r2SCAN molecular dynamics predicts that the recoil ejection of Cl from the surface of β-Si3N4(0001) with 6.0 NH2 and 6.0 NH per nm², then modified (added HCl: 0.7 per nm²) (kick along the outward normal to the Cl atom, which has no covalent bonds to the surface and is outermost, 1.50 nm² cell at 0 K) (remark: not checked against measurements; it's an ion on the surface but leaves neutral, so this includes moving an electron) has a threshold recoil energy of 5.67 eV and a ratio of the threshold recoil energy to the frozen-atom removal energy of 1.04.
r2SCAN molecular dynamics predicts that the recoil ejection of O from the surface of O/W(110) at a coverage of 1.2 atoms/nm² (0.85 nm² slab at 0 K, outermost O launched along the outward normal, 3 bonds to substrate W) (remark: this method missed its lab check on differences between elements' cohesive energies) has a threshold recoil energy of 7.45 eV and a ratio of the threshold recoil energy to the frozen-atom removal energy of 1.02.
r2SCAN molecular dynamics gives the recoil ejection of Cl from the surface of Si(111), with one H on each top Si atom, then modified (added HCl: 1.7 per nm²) (kick along the outward normal to the Cl atom, which has 1 Cl-Si bond to the surface and lies 0.26 Å below the highest atom, 1.15 nm² cell at 0 K) (remark: this method missed its lab check on differences between elements' cohesive energies) a threshold recoil energy of 4.79 eV and a ratio of the threshold recoil energy to the frozen-atom removal energy of 1.15.
r2SCAN molecular dynamics predicts that the recoil ejection of Br from the surface of Br/Cu(111) at a coverage of 9.1 atoms/nm² (T = 0 K, cell area A = 0.66 nm², outward recoil ⊥ surface, outermost Br bound to 1 surface Cu) (remark: this method missed its lab check on differences between elements' cohesive energies) has a threshold recoil energy of 2.89 eV and a ratio of the threshold recoil energy to the frozen-atom removal energy of 1.23.